Simulation summary

- chlorine-passivated germanium (111) surface, reaction PH3(g) + Cl* → PH2* + HCl(g) (exchange with a surface group; the two bonds swap partners) at a surface Ge atom, 1.25 nm² cell: r2SCAN+rVV10 (remark: not checked against measurements; a higher saddle may lie on the way; the saddle covers only a later part of the step) activation barrier relative to the adsorbed state 1.33 eV, saddle-point energy relative to the separated reactants 1.21 eV, activation energy of the reverse reaction starting from the adsorbed products 1.27 eV, max(E_j − E_i) over all states i and later states j of the reaction path, including the desorbed state 1.33 eV
- 0.25 ML O(hcp)/Ru(0001)-(2×2), Si atom (bonded to N and 3 C; one of 2 alike) of intact adsorbed SiMe3(NHSiMe3), coverage 0.99 per nm²: RPBE ΔSCF on r2SCAN+rVV10 geometries (remark: not checked against measurements; the hole is probably overscreened in this small cell) core-level Si 2p3/2 binding-energy shift (relative to Si bonded to N and 3 C in gaseous SiMe3(NHSiMe3), after adding the adsorbate-free surface's work function) -0.26 eV
- low-density a-SiO2, one Ar atom, at one cell's bottleneck, in a ring of 9 Si and 9 O atoms, centred 2.78 Å from the nearest atom of the undisturbed glass, closest contact Ar to O 2.93 Å: r2SCAN+rVV10 (remark: the glass is a bond-switching model) hop distance over the barrier 4.8 angstrom, max. net displacement of a matrix atom in the diffusion jump 0.1 angstrom, diffusion barrier of that individual hop from its less stable site, with coarser settings 0.17 eV, diffusion barrier of that individual hop from its more stable site, with coarser settings 0.18 eV
- low-density a-InGaZnO4 model with ρ = 5.53 g·cm⁻³, O atom (bonded to 3 In and 1 Ga; 3.15 Å from the defect) at interstitial H (charge -1; as a hydroxyl; nearest metals Ga at 2.4 Å, In at 2.8 Å, In at 2.8 Å, Ga at 2.9 Å and Zn at 2.9 Å): DFT-r2SCAN (remark: not checked against measurements; a learned potential made the glass; it may ionize in a larger cell; metals trap two of the electrons, and in HSE06 such forms are almost never as stable as charge +1; includes a lasting rearrangement of the glass; without the cell's charged background, about 0.2 eV higher per unit of positive charge; with the core hole its sign may differ) O 1s binding energy shift without final-state effects, relative to the O average in the defect-free film -0.07 eV, initial-state ΔBE(O 1s) vs. the same atom without the defect 0.10 eV
- AlMe3 adsorbed on Si0.5Ge0.5(100)-(2×1), with one H on each dimer atom, coverage 0.82 per nm², intact: ωB97M-V//r2SCAN+rVV10 (remark: not checked against measurements; one random arrangement of the alloy; counts from the monomer, though the vapour can be largely dimers; at best metastable, as a reacted form is lower in r2SCAN+rVV10) adsorption energy (negative if bound) -0.61 eV
- H-terminated Si(111) (one H per surface Si atom), reaction Si-H* + AlMe3 → Si-AlMe2* + CH4 (ligand exchange on a hydrogen-ended surface), 1.15 nm² cell: r2SCAN+rVV10 (remark: not checked against measurements) E(pre-reaction complex) − E(surface) − E(gas-phase reactant) -0.42 eV, final-state energy with the by-product desorbed, referenced to the isolated reactants -0.69 eV, reaction energy ΔE from non-interacting reactants to adsorbed products, desorption not included -0.87 eV, desorption energy E_des of the gaseous product 0.18 eV
- gaseous PbCl: PBE0-D3(BJ) (remark: spin-orbit coupling is treated only roughly) d(Pb-Cl), centre to ligand 2.460 angstrom, q_IAO of the central Pb 0.41 e, atoms-in-molecules (AIM) charge of the central Pb atom 0.60 e
- uncovered (110) face of molybdenum, surface Mo atom (bonded to 10 Mo, and to Ti of the adsorbate; level with the adsorbate-free surface's top heavy atom; one of 2 alike) beside the adsorbed product of the step Ti(NMe2)4 → Ti(NMe2)3* + NMe2*, coverage 0.89 per nm²: r2SCAN on r2SCAN+rVV10 geometries (remark: the product may have lower forms) Bader effective charge of molybdenum in the ground state -0.23 e, Mo Bader charge (core-hole state, incl. hole charge) -0.68 e, spread of initial-state Mo 3d5/2 binding-energy shifts over like sites (maximum minus minimum) 0.18 eV
- zinc-blende ZnS(110), with one H2S for each top Zn, a third of them split into SH and H, surface S atom (bonded to 4 Zn; 3.8 Å below the surface's top heavy atom): r2SCAN on r2SCAN+rVV10 geometries (remark: the surface is metastable, as it has a lower form) Bader effective charge of sulfur in the ground state -0.95 e, S Bader charge (core-hole state, incl. hole charge) -0.61 e
- Si2N2O (Cmc21), Fe on Si's site, charge -2, spin 2, about C1 symmetry, nucleus: Si with 3 N at 1.64 to 1.75 Å and 1 O at 1.65 Å, 2.97 Å from the atom with the most spin: DD-PBE0 on HSE06 geometries (remark: the isotropic part lacks core polarization) ²⁹Si isotropic hf coupling (A_xx + A_yy + A_zz)/3 -0.91 MHz, anisotropic HF interaction constant b for ²⁹Si (defined by A∥ = a + 2b) -0.48 MHz
- freestanding (111) membrane of 3 cation layers taken from the rhombohedral R3 polymorph of HfO2, indexed on a 5.1 × 5.1 × 5.1 Å cell, bare, faces named by its polarization as cut: LDA on r2SCAN+rVV10 geometries (remark: not checked against measurements) energy of the parent bulk crystal relative to the bulk monoclinic (P21/c) phase 182.9 meV per cation
- gas-phase reaction [BCl2(OiPr)]2 → 2 BCl2(OiPr): ωB97M(2)//PBE0-D3(BJ) (remark: not checked against measurements) dissociation enthalpy ΔH at 298 K 42.4 kJ/mol